{"compound": "WSb2O6", "space_group": "Pc", "method": "r²SCAN+D4", "net moment [μB per atom]": 0.00}
{"compound": "Sn5As2Te8", "space_group": "P-3m1", "method": "r²SCAN+rVV10", "net moment [μB per atom]": 0.00}
{"compound": "ZrFe4P2", "space_group": "P42/mnm", "method": "DFT (r2SCAN)", "net moment [μB per atom]": 1.34}
{"compound": "beta-Ga2O3", "space_group": "C2/m", "method": "DFT-PBE", "net moment [μB per atom]": 0.00}
{"compound": "double half-Heusler Ti2FeNiSb2", "space_group": "I-42d", "method": "DFT (r2SCAN)", "net moment [μB per atom]": 0.00}
{"compound": "elpasolite Cs2NaInF6", "method": "DFT-PBE", "net moment [μB per atom]": 0.00}
{"compound": "Lu3O4I", "space_group": "P4/mmm", "method": "hybrid DFT (HSE06)", "net moment [μB per atom]": 0.00}
{"compound": "BeGa2S4", "space_group": "Pnma", "method": "r²SCANh", "net moment [μB per atom]": 0.00}
{"compound": "SrCu2Sb2", "space_group": "P4/nmm", "method": "DFT (r2SCAN)", "net moment [μB per atom]": 0.00}
{"compound": "K3CuO2", "space_group": "Ibam", "method": "r²SCAN+rVV10", "net moment [μB per atom]": 0.00}
{"compound": "RbBiTe2", "space_group": "R-3m", "method": "DFT (r2SCAN)", "net moment [μB per atom]": 0.00}
{"compound": "Ti2Ni3Ga", "space_group": "P-3m1", "method": "DFT (r2SCAN)", "net moment [μB per atom]": 0.17}
{"compound": "AgFe2O4", "space_group": "P2/m", "method": "r²SCAN+U", "net moment [μB per atom]": 0.04}
{"compound": "Ca2IrSi2", "space_group": "Immm", "method": "DFT (r2SCAN)", "net moment [μB per atom]": 0.00}
{"compound": "Na5Y2Te4Cl3", "space_group": "P3m1", "method": "DFT (r2SCAN)", "net moment [μB per atom]": 0.00}
{"compound": "Cs2FeF6", "space_group": "I4/mmm", "method": "r²SCAN+U", "remark": "the magnetic order is undecided", "net moment [μB per atom]": 0.44}
{"compound": "LiHS", "space_group": "P4/nmm", "method": "DFT (r2SCAN)", "net moment [μB per atom]": 0.00}
{"compound": "KLiFeO(PO4)", "space_group": "P21", "method": "DFT (r2SCAN)", "net moment [μB per atom]": 0.00}
{"compound": "ZrMn6Sn6", "space_group": "P6/mmm", "method": "r²SCAN+rVV10", "net moment [μB per atom]": 0.00}
{"compound": "Sc2Ti3C5", "space_group": "C2/m", "method": "DFT-PBE", "net moment [μB per atom]": 0.00}
{"compound": "BaPbLaFeO6", "space_group": "P1", "method": "r²SCAN+U", "net moment [μB per atom]": 0.00}
{"compound": "LiTe", "space_group": "P42/mcm", "method": "DFT (r2SCAN)", "net moment [μB per atom]": 0.00}
{"compound": "Na3La2YGe3", "space_group": "Amm2", "method": "DFT (r2SCAN)", "net moment [μB per atom]": 0.00}
{"compound": "CsNbBr3Cl3", "space_group": "R3m", "method": "HSEsol", "net moment [μB per atom]": 0.00}